formula & symmetry & case & method & remark & DOS within ~0.2 eV of E$_F$ [states/eV per atom] \\
\hline
TiNb$_4$C$_4$(001) surface & I4/m, no. 87 & 8.9 Å film & GGA-PBEsol & doubtful & 0.351 \\